DFT results

Compound & Symmetry & Case & Functional & Surface energy per unit area [J/m²] \\
\hline
Sr$_3$BrCl$_5$ & C2/m, No. 12 & (010) face & r2SCAN+rVV10 & 0.32 \\
MoAlSi & Fdd2, No. 43 & (010) face & r2SCAN & 2.17 \\
Eu$_2$Pt$_2$O$_7$ pyrochlore & - & (111) face & r2SCAN & 1.44 \\
Li$_2$Ag$_8$Pb$_5$Mg$_5$S$_{20}$ & I$\bar{4}$, No. 82 & (110) face & r2SCAN+rVV10 & 0.55 \\